Calculated properties

Q: What does r2SCAN with HSE06 band edges give for Ru at the Cd position in zinc-blende cadmium sulfide (F-43m) (in the growth that favours it most, with chemical potentials relative to the elements of 0 eV for Ru and -0.56 eV for Cd) (remark: not checked against measurements)?
A: The energy of formation for net charge +2 with the electron chemical potential at the VBM is 0.27 eV, the energy of formation for net charge +1 with the electron chemical potential at the VBM is 1.11 eV, the energy of formation for net charge 0 with the electron chemical potential at the VBM is 2.47 eV, the energy of formation for net charge -1 with the electron chemical potential at the VBM is 4.68 eV and the ΔHf (EF = E_VBM + Eg/2) is 2.17 eV.